Computed values

We ran DFT-r2SCAN on AmMo2Si2C (P4/mmm, #123) and found that its net moment is 1.0 μB/atom. When Li3MgNi3O8 (P1, #1) is calculated with r2SCAN+U, the net moment is 0.1 μB/atom. When Hg2PdNpO6 (C2/m, #12) is calculated with DFT-r2SCAN, the net moment is 0.0 μB/atom. When La4BiAs2 (Cmcm, #63) is calculated with r2SCAN+rVV10, the net moment is 0.1 μB/atom. We ran DFT-r2SCAN on Co7Al (Fm-3m, #225) and found that its net moment is 1.5 μB/atom. When Ti2V2O7 (P1, #1) is calculated with r2SCAN+U, the net moment is 0.4 μB/atom. We ran r2SCAN+U on Cu3MgNi4O12 (Im-3) and found that its net moment is 0.1 μB/atom. We ran DFT-r2SCAN on Fe3Co4 (R-3m) and found that its net moment is 2.3 μB/atom. We ran DFT-r2SCAN on K2NpSnO6 (Fm-3m, #225) and found that its net moment is 0.0 μB/atom. When Rb2CdU2Se6 (C2/m, #12) is calculated with r2SCAN+rVV10, the net moment is 0.4 μB/atom. When Sr2Rh3Bi4 (Fmmm, #69) is calculated with r2SCAN+rVV10, the net moment is 0.1 μB/atom. We ran DFT-r2SCAN on Y12Pd6Al (Im-3, #204) and found that its net moment is 0.0 μB/atom.